Formula & Symmetry & Method & Remark & E$_{form}$ [eV atom⁻¹] \\
\hline
W$_2$S$_3$Te & P3m1 & r2SCAN & doubtful: it includes the strain energy of another functional's geometry & -0.63 \\